Q: What does HSE06 give for Mg₂ScSn [P4/mmm]?
A: The density of states within about 0.4 eV of the Fermi level is 0.282 states/eV per atom.

Task: estimate the optB86b-vdW result for Y₂NiAl₄Si₂ [I4/mmm].
Answer: density of states within about 0.4 eV of the Fermi level 0.332 states/eV per atom

Task: estimate the optPBE-vdW result for a cadmium dopant on a silicon site in MnP-type platinum silicide (1 in every 16 substituted).
Answer: density of states within about 0.4 eV of the Fermi level 0.246 states/eV per atom

Q: What does HSE06 give for a neutral platinum monovacancy (7-fold site) in Ca₃Pt₇Zn₂ [C2/m] (36 atoms per supercell)?
A: The density of states within about 0.4 eV of the Fermi level is 0.366 states/eV per atom.

Task: estimate the TASK result for Ca₂Ni₄InSi₃ [P4̄m2].
Answer: density of states within about 0.4 eV of the Fermi level 0.527 states/eV per atom

Q: What does WC give for CuAgSn₈ [C222]?
A: The density of states within about 0.4 eV of the Fermi level is 0.455 states/eV per atom.

Task: estimate the r²SCAN result for a neutral tungsten monovacancy (site 1 of 7) in Ta₄NbW₁₁ [P4̄m2] (32 atoms per supercell).
Answer: density of states within about 0.4 eV of the Fermi level 0.566 states/eV per atom

Task: estimate the LDA result for RuCo2NiAl4 [P4/mmm].
Answer: density of states within about 0.4 eV of the Fermi level 0.472 states/eV per atom and largest spin moment on one atom 0.000 μB